cubic TiV<sub>2</sub>Ir [F-43m, no. 216], Hf substitutional on vanadium (Hf<sub>V</sub>) (next to 4 Ti and 4 V), 1 in 16 by vdW-DF2 -> density of states within about 0.4 eV of the Fermi energy 0.876 states/eV per atom
ZrPt3Al2 [P63/mmc], Ni substituting for Al, 1 in 12 by optPBE-vdW -> density of states within about 0.4 eV of the Fermi energy 0.445 states/eV per atom
orthorhombic Sr<sub>2</sub>MgRh<sub>4</sub>Ge<sub>3</sub> [C222, no. 21], Al substitutional on Ge (Al<sub>Ge</sub>) (4-fold site), 1 in 9 by r2SCAN+SOC -> density of states within about 0.4 eV of the Fermi energy 0.387 states/eV per atom
Fr3As [P63/mmc], neutral H interstitial, 24-atom cell by TASK (remark: doubtful) -> density of states within about 0.4 eV of the Fermi energy 1.010 states/eV per atom
Nb7B6S [P-1], far pair by DFT (PBEsol) -> density of states within about 0.4 eV of the Fermi energy 0.376 states/eV per atom
tetragonal Nb<sub>9</sub>Pd<sub>26</sub>Au [I4/mmm, no. 139] by HSE12s -> density of states within about 0.4 eV of the Fermi energy 0.392 states/eV per atom
skutterudite rhodium triphosphide, neutral vacancy on the P sublattice (V<sub>P</sub>), 32-atom cell by DFT (r2SCAN) -> density of states within about 0.4 eV of the Fermi energy 0.168 states/eV per atom
hexagonal ScPt<sub>2</sub>Sn [P6<sub>3</sub>/mmc, no. 194], neutral native Sc interstitial (Sc<sub>i</sub>), 32-atom cell by HSE12s -> density of states within about 0.4 eV of the Fermi energy 0.238 states/eV per atom